We ran r2SCAN+U on V2MoSiO6 [P1] (at 600 K) and found that its median mean free path Λ of thermal energy carriers is 23 nm, its median v_g (heat carriers) is 4.6 km s⁻¹ and its κ-weighted median phonon relaxation time is 4.6 ps.

When In2SiTe [I-42d] (at 600 K) is calculated with r2SCAN+rVV10, the median mean free path Λ of thermal energy carriers is 44 nm, the median v_g (heat carriers) is 1.7 km s⁻¹ and the κ-weighted median phonon relaxation time is 24 ps.

We ran DFT-r2SCAN on Sr2Sb2O7 (strontium pyroantimonate) [Imma] (at 600 K) and found that its median mean free path Λ of thermal energy carriers is 11 nm, its median v_g (heat carriers) is 3.2 km s⁻¹ and its κ-weighted median phonon relaxation time is 3.5 ps.

When CdMg3Se4 [P-43m] (at 300 K) is calculated with r2SCAN+rVV10, the median mean free path Λ of thermal energy carriers is 92 nm, the median v_g (heat carriers) is 2.1 km s⁻¹ and the κ-weighted median phonon relaxation time is 42 ps.